Calculated properties

Calculations on a B2 CoFe(110) slab in Pm-3m, no. 221 (4.0 Å film) with GGA-PBE yield a WF of 4.45 eV.
Calculations on a C<sub>4</sub>Si(10-11) slab in R-3m, no. 166 (4.8 Å film) with LDA yield a WF of 5.08 eV.
Calculations on a PtNiGe<sub>2</sub>(010) slab in Pmc2<sub>1</sub>, no. 26 (12.1 Å film) with GGA-PBE yield a WF of 4.70 eV.
With GGA-PBE, we obtain for a Nb<sub>5</sub>Sb<sub>4</sub>(001) slab in I4/m, no. 87 (7.1 Å film) a WF of 4.32 eV.